Calculated properties

triclinic CuV₂F₁₂ (P-1)
functional: r2SCAN+rVV10
atomic volume: 11.9 A^3/atom

Ca2AuN (Cmcm)
functional: DFT (r2SCAN)
PDOS(E_F) of calcium 3d orbitals per eV per atom of Ca: 0.040
PDOS(E_F) of gold 5d orbitals per eV per atom of Au: 0.010
PDOS(E_F) of nitrogen 2p orbitals per eV per atom of N: 0.069

tetragonal LiCu₂SbS₄ (I-42m)
functional: r2SCAN shifted to the HSE06 gap
computed offset of the absorption onset above the band gap: 0.02 eV
photon energy hν at the 10 per micron onset of direct absorption: 1.80 eV
589 nm absorption coefficient due to k-conserving transitions: 22 per μm
ideal PCE at 0.5 μm absorber thickness (direct transitions only): 32.3 %

orthorhombic Tl₅PSe₄Cl₂ (Amm2)
functional: r2SCAN+rVV10
convex hull distance ΔE_hull: 44 meV/atom
E_coh per atom: 3.02 eV atom⁻¹
mass density: 6.58 g/cm³
ΔE_f with SOC: -0.567 eV atom⁻¹

monoclinic gold monosulfide (C2/m)
functional: r2SCAN+rVV10
density of states effective mass of holes: 1.4 m_e
valence band effective density of states N_v at room temperature: 4e+19 cm^-3
energy separation ΔE to the next valence band: 0.57 eV

rhombohedral Sc₄Rh₂Cu (R-3m)
functional: DFT (r2SCAN)
EFG tensor eigenvalue V_zz for Cu: -0.14 ×10²¹ V/m²
η of the EFG at Cu: 0.00
magnitude of the Cu quadrupole coupling constant: 0.736 MHz
highest Cu NQR frequency: 0.368 MHz

tetragonal Rh₄AgGa₅ (P4/mmm)
functional: DFT (r2SCAN)
energy width ΔE of the hyperbolic window: 0.00 eV
average interband dielectric loss factor ε″ over the 800–2500 nm band: 40

Y3MgSc3Se8 (R-3m)
functional: hybrid DFT (HSE06)
computed E_g: 0.00 eV